wurtzite AlN (P63mc), Y on Al's site next to Zr on Al's site, charge +1, atom: Zr with 5 N at 2.03 to 2.76 Å, part of the defect by r2SCAN → ground-state partial charge on zirconium from Bader analysis 2.25 e
m-zirconia, N at the O position neighboring Ga at the Zr position, charge +2, on the O site with 3 Zr at 2.05 to 2.16 Å, atom: Zr with 6 O at 2.03 to 2.25 Å and 1 N at 2.43 Å, 2.2 Å from the defect by r2SCAN → ground-state partial charge on zirconium from Bader analysis 2.62 e, change in Zr Bader charge relative to the perfect crystal -0.05 e
(100) surface of Si<sub>0.5</sub>Ge<sub>0.5</sub> with each dimer capped by OH at silicon and H at germanium, the groups alternating sides along the row, Zr atom (in C8H25N4Zr; bonded to 4 N, and to O of the surface) of reacted Zr(NMe2)4 (turned into C8H25N4Zr (with H from the slab, on O)), areal coverage of 0.82 per square nanometer by r2SCAN on r2SCAN+rVV10 geometries (remark: one random arrangement of the alloy; other products may be lower) → Bader effective charge of zirconium in the ground state 2.44 e
HfZrO4 (Pc), Ag on Hf's site, polar orthorhombic phase, Hf and Zr in alternate (001) planes, charge -1 by r2SCAN → Q_Zr (Bader, single atom at r = 3.3 Å from the defect centre) 2.66 e, Q_Zr (Bader, single atom at r = 3.4 Å from the defect centre) 2.67 e, Q_Zr (Bader, single atom at r = 3.5 Å from the defect centre) 2.67 e, Q_O (Bader, single atom at r = 3.6 Å from the defect centre) -1.32 e, Q_Hf (Bader, single atom at r = 3.6 Å from the defect centre) 2.65 e, Zr Bader charge (mean of 2 atoms, 3.6 Å from defect centre) 2.66 e
TiN(111)/orthorhombic Hf<sub>0.5</sub>Zr<sub>0.5</sub>O<sub>2</sub>/TiN(111) stack, Zr atom (bonded to 4 O at 2.08 to 2.23 Å, 1 H at 2.17 Å and 1 Ti at 3.06 Å; bonded to the added H; 2.8 Å into the orthorhombic Hf0.5Zr0.5O2 from the electrode's outer plane that the polarization points towards) at interstitial H (1.8 Å into the orthorhombic Hf0.5Zr0.5O2 from the electrode's outer plane that the polarization points towards) in a stack by r2SCAN (remark: one small model of the interface; the stack's own moments are left out) → Bader atomic charge Q<sub>B</sub>(Zr) in the electronic ground state 1.78 e, electron gain Δn at the core-hole site (bands within ~1 eV of E<sub>F</sub>) 1.04
m-hafnium oxide, interstitial F atom neighboring Zr at the Hf position, charge -1, atom: Zr with 7 O at 2.07 to 2.36 Å and 1 F at 2.43 Å, part of the defect by r2SCAN → ground-state partial charge on zirconium from Bader analysis 2.67 e
Zr atom dissolved interstitially in amorphous Mo<sub>2</sub>C, initially placed in the largest voids and relaxed, averaged over sites by r2SCAN (remark: a learned potential made the glass) → net Bader charge on Zr at the saddle point of the lowest-barrier jump 1.45 e, atomic volume of Zr from Bader analysis, saddle point of the easiest hop 12.5 Å³, Zr magnetic moment at the saddle point of the easiest hop 0 μB, d<sub>NN</sub>(Zr) at the saddle point of the lowest-barrier hop 2.19 Å